Relaxed structures from a DFT study of B on Si's site at the C core of the 90° Shockley partial in SiC (F-43m)

They can include metastable forms and reference structures, such as a clean host or a free molecule. Learned potentials proposed many of the starting structures, and made any amorphous part.

The defect in the dipole's cell (BC288Si287, charge -1), relaxed in r2SCAN:
576
Lattice="15.0888 -15.1411 0.0158 16.9147 15.1411 -0.0209 0 0 12.3218" pbc="T T T"
Si 17.456 -12.286 0.012
C 12.051 -10.422 0.011
Si 13.833 -9.784 0.01
C 8.443 -7.882 0.017
C 13.823 -7.885 0.007
Si 15.609 -7.256 0.006
C 15.647 -5.364 0.005
C 20.934 -5.38 0.006
Si 22.712 -4.78 0.025
Si 6.598 -4.695 0.011
Si 17.437 -4.733 0.003
C 22.777 -2.9 0.028
C 6.522 -2.804 0.006
C 12.196 -2.824 0
C 17.544 -2.844 0.001
Si 2.866 -2.196 0.011
Si 14.036 -2.197 0.002
C 2.613 -0.308 0.033
C 14.295 -0.313 0.003
Si 0.804 0.319 0.005
Si 6.048 0.361 0.017
C 27.262 2.135 0.015
C 16.278 2.213 -0.002
Si 18.08 2.844 -0.005
Si 29.035 2.814 -0.003
Si 12.824 2.901 0
C 18.152 4.735 0.001
C 23.549 4.682 0.029
C 12.866 4.765 0.005
Si 25.352 5.326 0.006
Si 14.627 5.384 0.003
Si 19.949 5.356 0.005
C 9.341 7.243 -0.003
C 14.633 7.259 0.006
C 19.965 7.254 0.002
Si 11.105 7.861 0.021
Si 16.396 7.893 0
Si 21.754 7.888 0.007
C 11.08 9.714 0.047
C 16.359 9.776 -0.004
C 21.729 9.79 -0.004
Si 12.81 10.401 0.026
Si 18.12 10.411 -0.007
C 18.025 12.299 -0.014
Si 14.416 12.902 0.01
C 27.78 -2.881 0.104
Si 10.914 0.501 0.138
Si 23.547 2.752 0.067
Si 24.572 -2.333 0.194
C 25.082 -0.517 0.616
Si 8.813 0.505 1.166
C 26.614 -0.625 1.326
C 9.41 -2.732 1.449
C 13.053 -12.938 1.547
C 14.738 -10.407 1.549
C 20.033 -10.365 1.53
Si 16.505 -9.772 1.548
C 11.13 -7.888 1.547
C 16.493 -7.885 1.545
C 21.782 -7.877 1.537
Si 12.93 -7.256 1.548
Si 23.556 -7.28 1.55
Si 18.265 -7.25 1.544
C 12.968 -5.353 1.548
C 18.297 -5.368 1.543
C 7.549 -5.297 1.548
Si 20.075 -4.751 1.545
Si 9.367 -4.662 1.508
Si 14.775 -4.73 1.546
C 20.16 -2.867 1.539
C 14.882 -2.836 1.548
Si 21.943 -2.273 1.55
Si 11.339 -2.151 1.527
Si 16.702 -2.203 1.539
C 22.18 -0.38 1.488
C 16.939 -0.317 1.526
Si 18.766 0.312 1.498
Si 30.166 0.305 1.513
C 3.26 2.229 1.534
C 13.647 2.22 1.541
C 18.961 2.201 1.528
C 8.448 2.319 1.466
Si 20.797 2.804 1.534
Si 4.982 2.905 1.517
Si 10.2 2.949 1.524
Si 15.425 2.853 1.54
C 15.494 4.739 1.542
C 20.846 4.71 1.543
C 26.243 4.662 1.54
C 10.219 4.796 1.538
Si 6.7 5.407 1.507
Si 11.989 5.386 1.544
Si 17.273 5.371 1.541
C 17.288 7.261 1.541
C 22.666 7.253 1.55
Si 13.743 7.886 1.547
Si 19.068 7.893 1.54
C 13.708 9.753 1.548
C 19.038 9.788 1.536
Si 15.451 10.401 1.536
Si 20.816 10.431 1.535
C 15.364 12.28 1.524
Si 17.094 12.93 1.524
C 16.885 14.822 1.519
Si 14.81 -12.299 1.551
Si 11.129 -9.81 1.553
Si 7.544 -7.232 1.559
C 23.56 -5.432 1.559
Si 25.318 -4.796 1.625
C 3.821 -2.813 1.556
B 26.934 -2.338 1.553
Si 5.606 -2.144 1.568
C 5.335 -0.257 1.613
C 11.757 -0.299 1.589
Si 3.477 0.343 1.564
Si 13.501 0.33 1.559
Si 26.269 2.714 1.555
Si 22.655 5.327 1.568
C 11.988 7.244 1.556
C 25.385 -2.956 1.713
C 24.384 2.105 1.656
Si 23.941 0.22 1.866
C 9.092 -0.277 2.893
Si 27.389 0.207 2.934
C 27.782 -2.862 3.001
Si 29.5 -2.228 3.045
Si 8.6 -2.104 3.022
C 29.278 -0.336 3.011
Si 21.351 0.267 3.016
Si 7.578 2.949 3.014
C 7.58 4.802 3.042
C 15.714 -12.927 3.089
Si 17.462 -12.287 3.093
C 12.048 -10.429 3.089
C 17.396 -10.402 3.087
Si 13.831 -9.788 3.088
Si 19.151 -9.759 3.081
C 8.442 -7.885 3.097
C 13.824 -7.889 3.086
C 19.135 -7.887 3.082
Si 15.609 -7.257 3.085
Si 20.901 -7.27 3.079
Si 10.237 -7.233 3.084
C 15.649 -5.366 3.084
C 20.912 -5.413 3.084
C 10.257 -5.303 3.071
Si 22.683 -4.839 3.087
Si 12.082 -4.705 3.087
Si 17.437 -4.734 3.083
Si 6.65 -4.638 3.094
C 22.704 -3.015 3.079
C 12.166 -2.805 3.096
C 17.542 -2.847 3.08
C 6.644 -2.669 3.092
Si 2.859 -2.198 3.089
Si 14.027 -2.19 3.09
Si 19.337 -2.223 3.076
C 2.621 -0.307 3.088
C 14.298 -0.307 3.111
C 19.552 -0.334 3.056
Si 0.817 0.321 3.07
Si 10.864 0.348 3.091
Si 16.107 0.325 3.085
C 27.239 2.14 3.06
C 11.014 2.237 3.06
C 16.285 2.213 3.078
C 21.658 2.157 3.096
C 5.822 2.352 3.068
Si 18.087 2.842 3.073
Si 29.023 2.803 3.059
Si 12.789 2.857 3.076
C 12.845 4.736 3.083
C 18.158 4.736 3.078
C 23.546 4.68 3.129
Si 25.353 5.323 3.086
Si 9.343 5.404 3.073
Si 14.616 5.369 3.082
Si 19.956 5.359 3.083
C 14.626 7.248 3.084
C 9.339 7.254 3.082
C 19.975 7.265 3.08
Si 11.108 7.857 3.1
Si 16.391 7.887 3.08
Si 21.77 7.905 3.085
C 11.091 9.7 3.129
C 16.356 9.772 3.076
C 21.76 9.83 3.076
Si 12.81 10.407 3.072
Si 18.116 10.408 3.073
C 18.02 12.296 3.063
Si 24.404 -2.349 3.235
Si 6.012 0.501 3.216
Si 23.535 2.751 3.185
C 23.854 -0.514 3.727
Si 8.104 0.511 4.25
C 22.314 -0.502 4.402
C 26.734 -0.383 4.549
C 8.438 2.32 4.549
C 13.036 -12.941 4.623
Si 14.804 -12.304 4.627
C 14.734 -10.411 4.629
C 20.03 -10.364 4.63
Si 11.149 -9.787 4.629
Si 16.503 -9.776 4.627
C 11.141 -7.875 4.623
C 16.49 -7.888 4.626
C 21.779 -7.88 4.621
Si 12.936 -7.25 4.625
Si 18.262 -7.254 4.622
Si 23.549 -7.28 4.636
Si 7.543 -7.234 4.637
C 12.974 -5.353 4.622
C 18.292 -5.375 4.623
C 23.546 -5.429 4.644
C 7.549 -5.301 4.633
Si 20.069 -4.765 4.621
Si 9.364 -4.664 4.623
Si 14.778 -4.73 4.624
C 20.15 -2.892 4.617
C 3.803 -2.831 4.623
C 14.889 -2.841 4.624
C 9.402 -2.735 4.62
Si 21.929 -2.33 4.602
Si 26.961 -2.278 4.585
Si 16.704 -2.204 4.62
Si 5.57 -2.145 4.629
C 16.942 -0.317 4.621
Si 3.415 0.334 4.647
Si 13.438 0.341 4.647
Si 18.747 0.315 4.602
Si 30.145 0.302 4.565
C 3.253 2.229 4.622
C 13.636 2.222 4.621
C 18.949 2.206 4.617
Si 15.422 2.85 4.617
Si 20.777 2.819 4.621
Si 26.342 2.793 4.631
Si 4.977 2.909 4.62
Si 10.194 2.903 4.598
C 15.491 4.737 4.621
C 20.839 4.721 4.628
C 26.28 4.706 4.621
C 10.215 4.768 4.608
Si 22.648 5.339 4.649
Si 6.699 5.402 4.593
Si 11.983 5.375 4.625
Si 17.273 5.368 4.619
C 11.985 7.237 4.637
C 17.287 7.257 4.62
C 22.663 7.259 4.631
Si 13.741 7.883 4.62
Si 19.066 7.888 4.62
C 13.705 9.757 4.615
C 19.033 9.781 4.613
Si 15.449 10.404 4.61
Si 20.81 10.422 4.614
C 15.348 12.289 4.588
Si 17.09 12.931 4.595
C 16.885 14.824 4.584
Si 25.304 -4.822 4.679
C 25.278 -2.974 4.739
Si 11.296 -2.154 4.651
C 5.161 -0.283 4.682
C 11.576 -0.269 4.694
C 24.557 2.14 4.742
Si 24.995 0.252 4.95
C 7.824 -0.284 5.961
Si 21.521 0.257 6.046
Si 19.348 -2.221 6.15
Si 8.317 -2.138 6.093
C 19.638 -0.338 6.102
C 29.36 -0.341 6.126
Si 27.565 0.255 6.077
C 21.691 2.157 6.138
C 5.873 2.256 6.145
Si 7.587 2.934 6.102
C 7.578 4.789 6.128
Si 9.344 5.389 6.147
C 18.02 12.3 6.143
Si 14.461 12.905 6.136
C 15.707 -12.927 6.171
Si 17.455 -12.287 6.172
C 12.054 -10.416 6.171
C 17.394 -10.398 6.168
Si 13.836 -9.781 6.17
Si 19.147 -9.743 6.163
C 8.443 -7.882 6.178
C 13.824 -7.883 6.168
C 19.138 -7.87 6.163
Si 15.61 -7.255 6.167
Si 20.909 -7.254 6.161
Si 10.242 -7.242 6.164
C 15.648 -5.363 6.166
C 20.93 -5.381 6.167
C 10.273 -5.328 6.151
Si 22.705 -4.785 6.182
Si 6.598 -4.695 6.172
Si 12.092 -4.716 6.162
Si 17.437 -4.733 6.163
C 22.758 -2.901 6.184
C 27.839 -2.914 6.155
C 6.522 -2.804 6.167
C 12.197 -2.823 6.161
C 17.545 -2.844 6.16
Si 2.865 -2.196 6.171
Si 14.037 -2.197 6.163
C 2.612 -0.308 6.193
C 14.295 -0.313 6.164
Si 0.804 0.319 6.164
Si 16.096 0.325 6.152
Si 6.048 0.361 6.178
C 16.277 2.213 6.159
C 27.268 2.155 6.167
C 11.071 2.346 6.153
Si 18.08 2.844 6.155
Si 23.548 2.753 6.226
Si 29.041 2.824 6.154
Si 12.824 2.901 6.16
C 18.152 4.735 6.162
C 23.549 4.682 6.19
C 12.866 4.765 6.166
Si 25.353 5.326 6.165
Si 14.627 5.385 6.162
Si 19.949 5.356 6.166
C 9.34 7.241 6.157
C 14.631 7.262 6.163
C 19.964 7.254 6.163
Si 11.104 7.855 6.179
Si 16.395 7.893 6.159
Si 21.754 7.888 6.168
C 11.08 9.715 6.207
C 16.356 9.778 6.154
C 21.728 9.79 6.158
Si 12.824 10.362 6.16
Si 18.119 10.411 6.152
Si 24.532 -2.326 6.325
Si 10.914 0.501 6.299
C 25.058 -0.501 6.767
Si 8.813 0.505 7.326
C 26.591 -0.494 7.479
C 9.41 -2.733 7.61
C 8.448 2.318 7.626
C 13.051 -12.936 7.708
Si 14.811 -12.298 7.712
C 14.738 -10.407 7.71
C 20.03 -10.368 7.691
Si 11.131 -9.807 7.713
Si 16.505 -9.773 7.708
C 11.131 -7.887 7.708
C 16.492 -7.885 7.706
C 21.776 -7.883 7.698
Si 12.931 -7.255 7.709
Si 18.263 -7.251 7.705
Si 23.548 -7.292 7.711
Si 7.545 -7.233 7.72
C 12.968 -5.352 7.708
C 18.295 -5.369 7.704
C 23.543 -5.446 7.719
C 7.549 -5.298 7.708
Si 20.072 -4.753 7.706
Si 9.367 -4.662 7.669
Si 14.775 -4.729 7.707
C 20.155 -2.869 7.7
C 3.818 -2.813 7.717
C 14.883 -2.836 7.708
Si 21.932 -2.273 7.714
Si 26.966 -2.331 7.715
Si 11.339 -2.151 7.688
Si 16.703 -2.204 7.7
Si 5.604 -2.145 7.729
C 22.175 -0.382 7.65
C 16.939 -0.317 7.687
Si 3.476 0.342 7.725
Si 13.501 0.33 7.72
Si 18.766 0.311 7.659
Si 30.168 0.308 7.673
C 3.259 2.228 7.694
C 13.647 2.221 7.702
C 18.961 2.2 7.689
Si 26.271 2.721 7.714
Si 20.797 2.803 7.694
Si 4.981 2.903 7.678
Si 10.2 2.948 7.685
Si 15.425 2.854 7.701
C 15.493 4.741 7.703
C 20.846 4.71 7.704
C 26.244 4.665 7.701
C 10.219 4.795 7.699
Si 22.655 5.327 7.729
Si 6.697 5.402 7.668
Si 11.988 5.384 7.705
Si 17.273 5.372 7.702
C 11.987 7.244 7.717
C 17.286 7.262 7.702
C 22.667 7.252 7.711
Si 13.744 7.88 7.708
Si 19.067 7.893 7.701
C 13.708 9.753 7.709
C 19.035 9.789 7.697
Si 15.455 10.399 7.697
Si 20.815 10.431 7.696
C 15.363 12.282 7.685
Si 17.099 12.93 7.684
C 16.884 14.821 7.68
Si 25.294 -4.837 7.785
C 5.334 -0.257 7.774
C 11.757 -0.299 7.75
C 24.385 2.107 7.818
C 25.264 -2.996 7.874
Si 23.926 0.228 8.033
C 9.092 -0.277 9.054
Si 27.399 0.256 9.131
C 17.395 -10.403 9.248
Si 13.833 -9.785 9.249
Si 19.149 -9.761 9.242
C 13.824 -7.888 9.247
C 19.133 -7.888 9.244
Si 15.609 -7.257 9.246
Si 20.898 -7.273 9.241
Si 10.237 -7.233 9.246
C 15.649 -5.366 9.245
C 20.906 -5.416 9.246
C 10.258 -5.303 9.232
Si 12.082 -4.705 9.248
Si 17.436 -4.735 9.244
C 17.541 -2.847 9.242
Si 19.335 -2.224 9.24
Si 8.6 -2.104 9.182
C 2.62 -0.307 9.249
C 19.55 -0.335 9.217
C 29.276 -0.337 9.173
Si 0.817 0.32 9.233
Si 16.107 0.325 9.246
Si 21.346 0.266 9.18
C 11.014 2.237 9.221
C 16.285 2.214 9.239
C 27.243 2.159 9.228
C 5.822 2.351 9.229
Si 18.087 2.842 9.234
Si 29.03 2.813 9.224
Si 7.577 2.948 9.175
Si 12.789 2.857 9.237
C 12.845 4.736 9.244
C 18.158 4.737 9.239
C 7.579 4.801 9.203
Si 25.354 5.322 9.25
Si 9.342 5.401 9.234
Si 14.616 5.37 9.244
Si 19.956 5.359 9.243
C 9.338 7.252 9.243
C 14.624 7.251 9.248
C 19.975 7.265 9.241
Si 16.39 7.888 9.243
Si 21.77 7.905 9.246
C 16.353 9.774 9.24
C 21.76 9.83 9.236
Si 18.115 10.409 9.236
C 18.015 12.297 9.229
Si 14.456 12.914 9.224
C 15.713 -12.927 9.251
Si 17.462 -12.288 9.254
C 12.05 -10.424 9.25
C 8.443 -7.886 9.258
Si 22.675 -4.844 9.254
Si 6.65 -4.638 9.255
C 22.681 -3.019 9.25
C 27.842 -2.901 9.275
C 12.166 -2.805 9.257
C 6.643 -2.669 9.253
Si 2.857 -2.198 9.251
Si 14.028 -2.19 9.251
C 14.298 -0.307 9.272
Si 10.864 0.347 9.252
C 21.659 2.156 9.258
Si 23.537 2.752 9.35
C 23.546 4.68 9.291
Si 11.107 7.85 9.263
C 11.089 9.698 9.29
Si 12.824 10.364 9.261
Si 24.366 -2.35 9.431
Si 6.011 0.5 9.377
C 23.85 -0.512 9.895
Si 8.105 0.51 10.411
C 22.31 -0.501 10.566
C 26.735 -0.387 10.711
Si 30.144 0.303 10.737
C 8.438 2.32 10.71
C 16.885 14.824 10.746
C 13.036 -12.941 10.785
Si 14.804 -12.304 10.79
C 14.734 -10.411 10.79
C 20.029 -10.364 10.791
Si 11.148 -9.787 10.792
Si 16.503 -9.776 10.789
C 11.14 -7.875 10.785
C 16.49 -7.888 10.787
C 21.779 -7.881 10.782
Si 12.936 -7.251 10.786
Si 18.261 -7.254 10.784
Si 23.549 -7.281 10.799
Si 7.543 -7.234 10.798
C 12.973 -5.353 10.783
C 18.291 -5.375 10.785
C 23.546 -5.43 10.805
C 7.549 -5.301 10.794
Si 20.068 -4.765 10.785
Si 25.304 -4.824 10.848
Si 9.364 -4.664 10.784
Si 14.778 -4.73 10.785
C 20.146 -2.892 10.784
C 3.803 -2.831 10.785
C 14.889 -2.841 10.785
C 9.402 -2.735 10.78
Si 21.925 -2.33 10.779
Si 26.962 -2.281 10.838
Si 11.296 -2.154 10.812
Si 16.704 -2.204 10.782
Si 5.57 -2.145 10.79
C 5.161 -0.283 10.843
C 16.941 -0.318 10.782
Si 3.415 0.334 10.808
Si 13.438 0.341 10.808
Si 18.746 0.315 10.764
C 3.253 2.229 10.783
C 13.636 2.222 10.782
C 18.949 2.206 10.778
Si 15.422 2.85 10.778
Si 20.777 2.819 10.782
Si 26.34 2.791 10.806
Si 4.977 2.909 10.781
Si 10.194 2.903 10.759
C 15.491 4.737 10.782
C 20.839 4.721 10.788
C 26.28 4.704 10.785
C 10.215 4.767 10.77
Si 22.648 5.339 10.811
Si 6.699 5.401 10.755
Si 11.983 5.375 10.787
Si 17.273 5.368 10.78
C 11.985 7.237 10.8
C 17.287 7.257 10.781
C 22.663 7.259 10.791
Si 13.741 7.882 10.793
Si 19.066 7.888 10.781
C 13.705 9.755 10.799
C 19.033 9.781 10.775
Si 15.449 10.403 10.782
Si 20.81 10.422 10.775
C 15.348 12.289 10.777
Si 17.09 12.931 10.77
C 25.277 -2.978 10.899
C 11.576 -0.269 10.855
C 24.556 2.135 10.905
Si 24.998 0.242 11.129
C 7.824 -0.284 12.122
Si 21.522 0.258 12.21
C 15.708 -12.927 12.332
C 17.395 -10.397 12.33
Si 19.148 -9.742 12.324
C 19.14 -7.869 12.325
Si 20.911 -7.251 12.323
Si 10.241 -7.243 12.326
C 10.272 -5.329 12.312
Si 12.091 -4.716 12.323
Si 19.346 -2.22 12.315
Si 8.318 -2.138 12.254
C 19.638 -0.337 12.264
C 29.361 -0.341 12.29
Si 27.555 0.214 12.272
Si 16.095 0.324 12.313
C 21.69 2.159 12.299
C 5.873 2.256 12.306
C 11.071 2.346 12.314
Si 7.587 2.935 12.263
C 7.579 4.79 12.289
Si 9.345 5.391 12.309
